Simulation summary

| Formula | Case | Method | Remark | Result |
|---|---|---|---|---|
| (101) surface of α-cristobalite SiO₂ with a single-silanol density of 4.9 nm⁻² | Si atom (in C5H13O2Si; bonded to 2 O and C, and to O of the surface) of the adsorbed product of the step O-H* + Si(nPr)(OMe)3 → O-Si(nPr)(OMe)2* + MeOH, θ = 0.61 nm⁻² | r²SCAN ΔSCF on r²SCAN+rVV10 geometries | not checked against measurements; the product may have lower forms | core-level Si 2p3/2 binding-energy shift (relative to Si bonded to 3 O and C in gaseous Si(nPr)(OMe)3) 0.82 eV; initial-state part of the Si 2p3/2 shift (relative to Si bonded to 3 O and C in gaseous Si(nPr)(OMe)3) 1.44 eV; final-state (screening) part of the Si 2p3/2 shift (relative to Si bonded to 3 O and C in gaseous Si(nPr)(OMe)3) -0.62 eV |
| amorphous Al₂O₃ with 7.2 OH groups/nm² | Si atom (bonded to O and 3 C) of intact adsorbed SiMe3(OH), θ = 0.90 nm⁻² | HSE06 ΔSCF on r²SCAN+rVV10 geometries | not checked against measurements; one small patch, and a learned potential made the glass; the surface is metastable, as it has a lower form | core-level Si 2p3/2 binding-energy shift (relative to Si bonded to O and 3 C in gaseous SiMe3(OH)) 0.65 eV |